[r²SCAN] monoclinic ZrO2 (P21/c), Al on Zr's site next to Ga on Zr's site, charge -2 (remark: such values missed their lab check): initial-state O 1s binding-energy shift from the perfect crystal (one atom 1.2 Å from the defect's centre) = -0.95 eV, initial-state O 1s binding-energy shift from the perfect crystal (one atom 2.1 Å from the defect's centre, the lower in value of 2 sorts there) = -0.60 eV, initial-state O 1s binding-energy shift from the perfect crystal (one atom 2.1 Å from the defect's centre, the higher in value of 2 sorts there) = -0.36 eV, initial-state O 1s binding-energy shift from the perfect crystal (one atom 2.4 Å from the defect's centre) = -0.46 eV, initial-state O 1s binding-energy shift from the perfect crystal (one atom 2.7 Å from the defect's centre) = -0.40 eV, initial-state O 1s binding-energy shift from the perfect crystal (one atom 2.9 Å from the defect's centre, the lower in value of 2 sorts there) = -0.51 eV
[r²SCAN] monoclinic HfO2, nitrogen–tin defect pair (N_i–Sn_Hf), in the q = +1 charge state (remark: such values missed their lab check): initial-state O 1s binding-energy shift from the perfect crystal (one atom 1.3 Å from the defect's centre) = 2.40 eV, initial-state O 1s binding-energy shift from the perfect crystal (one atom 1.7 Å from the defect's centre) = 0.38 eV, initial-state O 1s binding-energy shift from the perfect crystal (one atom 2.1 Å from the defect's centre) = 0.56 eV, initial-state O 1s binding-energy shift from the perfect crystal (one atom 2.5 Å from the defect's centre) = 0.42 eV, initial-state O 1s binding-energy shift from the perfect crystal (one atom 2.9 Å from the defect's centre) = 2.36 eV, initial-state O 1s binding-energy shift from the perfect crystal (one atom 3.0 Å from the defect's centre, the lower in value of 2 sorts there) = -0.01 eV
[r²SCAN] HfZrO4 (Pc), tungsten–aluminum defect pair (W_Hf–Al_Hf), polar o-phase, (001) planes stacked Hf/Zr/Hf/Zr, q = +1 (remark: such values missed their lab check): initial-state O 1s binding-energy shift from the perfect crystal (one atom 1.0 Å from the defect's centre) = 0.19 eV, initial-state O 1s binding-energy shift from the perfect crystal (one atom 1.6 Å from the defect's centre) = 0.76 eV, initial-state O 1s binding-energy shift from the perfect crystal (one atom 2.4 Å from the defect's centre, the lower in value of 2 sorts there) = -0.23 eV, initial-state O 1s binding-energy shift from the perfect crystal (one atom 2.4 Å from the defect's centre, the higher in value of 2 sorts there) = 0.54 eV, initial-state O 1s binding-energy shift from the perfect crystal (one atom 2.7 Å from the defect's centre) = -0.06 eV, initial-state O 1s binding-energy shift from the perfect crystal (one atom 2.8 Å from the defect's centre) = -0.03 eV